{"formula": "rhombohedral MoLi₂O₄", "sg": "R3̄, no. 148", "xc": "optB88-vdW", "formation energy [eV/atom]": -2.39, "expt.": "formation enthalpy = -1521 kJ/mol (hexagonal)"}
{"formula": "orthorhombic HgYCsSe₃", "sg": "Cmcm, no. 63", "xc": "GGA-PBEsol", "formation energy [eV/atom]": -1.26}